Relaxed structures from a DFT study of these cases, among others:
- the reaction HfH* + F* + H2(g) → HfH2* + HF(g) at a top Hf atom (originally bonded to 6 F) on HfF4(-111)
- the reaction HfH2* + 2 F* → Hf vacancy + HfH2F2(g) at a top Hf atom (originally bonded to 6 F) on HfF4(-111)
- the reaction Hf* + 4 F* → Hf vacancy + HfF4(g) at a top Hf atom (originally bonded to 6 F) on HfF4(-111)
- the reaction Hf* + 4 F* + 2 H2(g) → Hf vacancy + HfH2F2(g) + 2 HF(g) at a top Hf atom (originally bonded to 6 F) on HfF4(-111)
- the etch reaction HfF4(s) + 2 H2(g) → HfH2F2(g) + 2 HF(g) of bulk HfF4 (C2/c)
- the reaction HfH* + F* + SiH4(g) → HfH2* + SiH3F(g) at a top Hf atom (originally bonded to 6 F) on HfF4(-111)
- the reaction Hf* + 4 F* + 2 SiH4(g) → Hf vacancy + HfH2F2(g) + 2 SiH3F(g) at a top Hf atom (originally bonded to 6 F) on HfF4(-111)
- a top Hf atom (originally bonded to 6 F) carrying 1 H (the surface has 1 F fewer) on HfF4(-111)

They can include metastable forms and reference structures, such as a clean host or a free molecule. Learned potentials proposed many of the starting structures, and made any amorphous part.

A slab (F154H2Hf39), relaxed in r2SCAN+rVV10 with the first 69 atoms held:
195
Lattice="12.5099 0 0 -5.5877 14.193 0 0 0 35" pbc="T T F"
F 2.806 2.562 6
F 9.289 7.303 6.003
F 3.25 12.025 6.001
F 7.399 2.317 6.46
F 1.357 7.042 6.458
F 7.832 11.774 6.458
F 9.179 4.508 6.99
F 3.135 9.234 7.002
F -2.896 13.965 7
Hf 2.873 1.562 7.592
Hf 9.352 6.297 7.591
Hf 3.318 11.026 7.593
F 4.962 1.694 7.654
F -1.068 6.424 7.657
F 5.406 11.157 7.656
F 10.967 2.08 7.878
F 4.935 6.812 7.878
F -1.099 11.543 7.879
F 0.926 1.595 8.066
F 7.404 6.326 8.066
F 1.37 11.058 8.068
Hf 6.797 2.468 8.224
Hf 0.766 7.2 8.225
Hf 7.242 11.93 8.226
F 5.95 4.295 8.403
F -0.084 9.026 8.404
F 6.392 13.757 8.407
F 2.838 3.26 8.813
F 9.318 7.992 8.816
F 3.283 12.723 8.813
F 7.476 0.687 8.967
F 1.449 5.42 8.967
F 7.925 10.15 8.967
F 8.323 3.148 9.326
F 2.291 7.88 9.329
F -3.742 12.61 9.329
F 3.163 0.768 9.55
Hf 11.789 1.54 9.489
F 9.638 5.498 9.549
Hf 5.758 6.271 9.489
Hf -0.275 11.001 9.49
F 3.607 10.232 9.551
F 9.937 0.584 9.859
F 3.909 5.311 9.859
F -2.126 10.045 9.86
F 5.786 2.323 10.029
F 0.604 3.093 10.028
F -0.245 7.053 10.029
F 7.082 7.824 10.027
F 6.231 11.78 10.029
F 1.05 12.554 10.03
F 10.603 3.17 10.136
F 4.571 7.9 10.135
F -1.461 12.632 10.136
F 0.861 0.434 10.394
F 7.336 5.162 10.395
F 1.303 9.893 10.395
Hf 2.266 4.192 10.596
Hf 8.743 8.924 10.597
Hf 2.71 13.655 10.597
F 3.833 2.986 11.087
Hf 9.09 4.203 11.057
F -2.197 7.72 11.088
Hf 3.058 8.934 11.057
F 4.281 12.452 11.087
Hf -2.975 13.665 11.057
F 6.87 0.623 11.476
F 0.838 5.354 11.476
F 7.316 10.086 11.477
F 11.547 1.489 11.613
F 5.512 6.221 11.617
F -0.529 10.934 11.623
F 4.399 0.499 11.7
F -1.627 5.23 11.69
F 4.841 9.963 11.697
F 7.501 3.02 11.783
F 1.455 7.764 11.788
F -4.568 12.489 11.783
Hf 5.531 2.191 12.038
Hf -0.499 6.921 12.043
Hf 5.977 11.652 12.043
F 9.23 0.405 12.231
F 3.196 5.133 12.241
F 1.705 3.046 12.297
F 8.181 7.768 12.285
F -2.842 9.861 12.25
F 2.151 12.512 12.306
F 9.875 3.013 12.583
F 3.836 7.742 12.584
F -2.195 12.465 12.583
F 2.081 0.614 12.653
F 8.561 5.339 12.651
F 2.519 10.07 12.658
F 5.467 4.083 12.844
F -0.585 8.809 12.898
F 5.906 13.55 12.851
Hf 10.635 1.266 13.44
F 3.926 2.245 13.427
F -2.103 6.951 13.417
F 4.367 11.702 13.422
Hf 4.606 5.992 13.455
Hf -1.439 10.724 13.465
F 0.117 1.558 13.838
F 6.299 1.578 13.813
F 0.281 6.316 13.817
F 6.604 6.266 13.837
F 6.752 11.044 13.807
F 0.554 11.002 13.853
Hf 2.057 2.111 14.179
Hf 8.537 6.851 14.164
Hf 2.499 11.558 14.181
F 8.715 1.521 14.305
F 2.696 6.28 14.324
F -3.332 11.005 14.348
F 1.432 4.049 14.522
F 7.926 8.781 14.5
F 1.821 13.481 14.546
F 10.742 2.777 14.929
F 4.74 7.49 14.941
F -1.315 12.257 14.934
F 2.681 0.23 15.004
F 9.18 4.984 15.003
F 3.154 9.701 15.012
F 10.765 0.128 15.161
F 4.719 4.831 15.161
F -1.363 9.61 15.238
Hf 7.206 1.143 15.634
Hf 1.194 5.889 15.646
F 3.462 2.508 15.741
F -2.577 7.285 15.712
F 5.797 9.617 15.727
Hf 7.648 10.603 15.657
F 3.91 11.991 15.726
F 5.304 0.197 15.778
F -0.69 4.896 15.766
F 1.029 2.099 16.009
F 7.51 6.83 15.997
F 1.499 11.482 16.019
F 6.02 2.73 16.102
F -0.037 7.453 16.102
F 6.476 12.211 16.071
F 8.709 0.045 16.432
F 8.611 2.588 16.524
Hf 10.119 3.952 16.505
F 2.679 4.766 16.462
Hf 4.113 8.689 16.528
Hf -1.96 13.409 16.525
F 2.563 7.345 16.552
F -3.479 9.441 16.572
F -3.445 12.022 16.589
Hf 4.382 3.817 17.12
Hf -1.656 8.554 17.133
Hf 4.831 13.318 17.076
F 12.161 0.209 17.332
F 6.117 4.932 17.335
F 11.389 2.598 17.435
F 0.132 9.627 17.375
F -0.644 12.053 17.419
F 2.11 0.245 17.469
F 8.575 4.931 17.473
F 5.351 7.323 17.467
H 7.201 10.411 17.497
F 6.87 0.857 17.627
F 0.847 5.622 17.641
F 2.684 9.721 17.568
H 4.963 9.629 17.936
Hf 7.294 6.509 18.035
Hf 0.79 1.809 18.062
F 2.61 2.715 18.084
F -1.653 4.928 18.113
F 9.16 7.365 18.08
Hf 1.248 11.257 18.08
F 3.028 12.221 18.067
F 4.37 0.145 18.161
F 5.596 12.02 18.517
F 9.999 0.244 18.553
F 5.188 2.561 18.611
F 3.962 4.954 18.58
F -0.818 7.334 18.641
F -2.06 9.736 18.562
F 7.005 8.36 19.038
F 0.412 3.588 19.207
F 0.852 13.03 19.239
Hf 6.351 10.278 19.261
Hf 5.902 0.815 19.477
Hf -0.141 5.563 19.476
F 0.741 0.934 19.718
F 7.193 5.717 19.731
F 1.203 10.395 19.742
F 7.846 11.036 20.115
F 7.399 1.554 20.336
F 1.338 6.252 20.401
F 5.003 9.99 20.547
F -1.411 5.332 20.844
F 4.674 0.641 20.891

A slab (F154H2Hf39), relaxed in r2SCAN+rVV10 with the first 69 atoms held:
195
Lattice="12.5099 0 0 -5.5877 14.193 0 0 0 35" pbc="T T F"
F 2.806 2.562 6
F 9.289 7.303 6.003
F 3.25 12.025 6.001
F 7.399 2.317 6.46
F 1.357 7.042 6.458
F 7.832 11.774 6.458
F 9.179 4.508 6.99
F 3.135 9.234 7.002
F -2.896 13.965 7
Hf 2.873 1.562 7.592
Hf 9.352 6.297 7.591
Hf 3.318 11.026 7.593
F 4.962 1.694 7.654
F -1.068 6.424 7.657
F 5.406 11.157 7.656
F 10.967 2.08 7.878
F 4.935 6.812 7.878
F -1.099 11.543 7.879
F 0.926 1.595 8.066
F 7.404 6.326 8.066
F 1.37 11.058 8.068
Hf 6.797 2.468 8.224
Hf 0.766 7.2 8.225
Hf 7.242 11.93 8.226
F 5.95 4.295 8.403
F -0.084 9.026 8.404
F 6.392 13.757 8.407
F 2.838 3.26 8.813
F 9.318 7.992 8.816
F 3.283 12.723 8.813
F 7.476 0.687 8.967
F 1.449 5.42 8.967
F 7.925 10.15 8.967
F 8.323 3.148 9.326
F 2.291 7.88 9.329
F -3.742 12.61 9.329
F 3.163 0.768 9.55
Hf 11.789 1.54 9.489
F 9.638 5.498 9.549
Hf 5.758 6.271 9.489
Hf -0.275 11.001 9.49
F 3.607 10.232 9.551
F 9.937 0.584 9.859
F 3.909 5.311 9.859
F -2.126 10.045 9.86
F 5.786 2.323 10.029
F 0.604 3.093 10.028
F -0.245 7.053 10.029
F 7.082 7.824 10.027
F 6.231 11.78 10.029
F 1.05 12.554 10.03
F 10.603 3.17 10.136
F 4.571 7.9 10.135
F -1.461 12.632 10.136
F 0.861 0.434 10.394
F 7.336 5.162 10.395
F 1.303 9.893 10.395
Hf 2.266 4.192 10.596
Hf 8.743 8.924 10.597
Hf 2.71 13.655 10.597
F 3.833 2.986 11.087
Hf 9.09 4.203 11.057
F -2.197 7.72 11.088
Hf 3.058 8.934 11.057
F 4.281 12.452 11.087
Hf -2.975 13.665 11.057
F 6.87 0.623 11.476
F 0.838 5.354 11.476
F 7.316 10.086 11.477
F 11.538 1.483 11.604
F 5.515 6.228 11.618
F -0.531 10.933 11.621
F 4.404 0.502 11.702
F -1.624 5.23 11.694
F 4.835 9.948 11.687
F 7.498 3.022 11.783
F 1.446 7.769 11.785
F -4.551 12.47 11.79
Hf -0.499 6.923 12.043
Hf 5.98 11.639 12.045
Hf 5.541 2.189 12.055
F 9.229 0.396 12.242
F 3.203 5.141 12.236
F -2.85 9.865 12.246
F 1.714 3.073 12.321
F 8.18 7.77 12.275
F 2.112 12.548 12.335
F 2.082 0.628 12.645
F 9.86 3.009 12.589
F 8.559 5.355 12.636
F 3.816 7.737 12.569
F -2.183 12.477 12.58
F 2.486 10.06 12.661
F 5.467 4.086 12.847
F 5.931 13.531 12.813
F -0.591 8.816 12.899
F 3.938 2.235 13.443
F -2.096 6.956 13.424
F 4.344 11.676 13.366
Hf 10.648 1.257 13.452
Hf 4.611 6.003 13.456
Hf -1.458 10.729 13.459
F 0.122 1.605 13.804
F 6.349 1.599 13.843
F 0.296 6.33 13.819
F 6.606 6.291 13.833
F 6.694 10.968 13.84
F 0.523 11.012 13.852
Hf 2.462 11.562 14.136
Hf 2.058 2.124 14.181
Hf 8.54 6.86 14.161
F 2.704 6.261 14.326
F -3.376 11.058 14.304
F 8.752 1.481 14.357
F 8.002 8.813 14.467
F 1.434 4.052 14.585
F 1.832 13.514 14.681
F 10.729 2.787 14.95
F 4.715 7.548 14.891
F -1.325 12.272 14.922
F 2.668 0.25 14.992
F 9.164 4.988 14.97
F 3.275 9.809 15.015
F 10.815 0.088 15.089
F 4.762 4.845 15.168
F -1.425 9.619 15.224
F 3.812 12.205 15.54
Hf 7.268 1.143 15.692
Hf 1.198 5.909 15.652
F -2.574 7.263 15.733
Hf 7.694 10.609 15.66
F 5.26 0.25 15.781
F 3.436 2.549 15.751
F -0.696 4.927 15.757
F 5.974 9.471 15.914
F 0.978 2.044 16
F 7.512 6.869 15.984
F 1.511 11.444 15.999
F 6.503 12.296 15.965
F 6.029 2.689 16.133
F -0.053 7.46 16.107
F 8.559 2.667 16.533
Hf 10.105 4.013 16.5
F 2.739 4.854 16.495
F 2.529 7.426 16.5
Hf 4.115 8.705 16.546
F -3.392 12.014 16.533
Hf -1.966 13.442 16.506
F -3.511 9.413 16.577
F 8.993 0.243 16.711
Hf 4.861 13.02 17.033
Hf 4.413 3.838 17.12
Hf -1.673 8.552 17.15
F 5.273 7.172 17.329
F 0.116 9.645 17.326
H 4.849 11.042 17.298
F 1.986 0.192 17.43
F 6.15 4.896 17.377
F -0.609 12.1 17.379
F 11.833 0.285 17.509
F 11.357 2.67 17.458
F 8.593 5.02 17.452
F 6.846 0.666 17.61
F 0.854 5.632 17.64
F 2.654 9.77 17.563
F 7.289 10.748 17.693
Hf 7.249 6.606 18.032
F 2.996 12.358 18.038
Hf 0.741 1.812 18.056
F 2.554 2.687 18.066
F -1.647 4.994 18.107
F 9.146 7.432 18.111
Hf 1.229 11.249 18.068
F 4.269 0.122 18.214
H 4.747 9.092 18.242
F -2.049 9.82 18.509
F 5.186 2.492 18.573
F 3.984 4.857 18.656
F -0.814 7.368 18.665
F 6.834 8.447 18.858
F 5.618 12.499 18.88
Hf 5.821 10.407 19.141
F 0.402 3.599 19.207
F 0.797 12.98 19.296
Hf 5.852 0.762 19.479
Hf -0.136 5.578 19.48
F 0.725 0.951 19.72
F 7.19 5.803 19.723
F 1.09 10.366 19.709
F 4.162 10.516 20.049
F 7.446 1.457 20.197
F 1.354 6.286 20.372
F 6.96 10.535 20.637
F -1.363 5.301 20.877
F 4.724 0.665 20.975
